formula & system & theory & remark & core-level In 3d binding-energy shift (relative to its element's mean in the defect-free film) [eV] \\
\hline
InGaZnO$_{4}$ in a low-density amorphous state at 4.75 g/cm³ & In atom (neighbours O at 2.05, 2.06, 2.19, 2.25 and 2.31 Å; nearest metal In at 3.20 Å; 2.76 Å from the defect) at interstitial H (charge +1; as a hydroxyl; nearest metals In at 2.8 Å, In at 2.8 Å, Ga at 2.8 Å, In at 2.9 Å and Ga at 2.9 Å) & LAK ΔSCF on r2SCAN geometries & not checked against measurements; a learned potential made the glass; without the cell's charged background, about 0.2 eV higher per unit of positive charge & 0.64 \\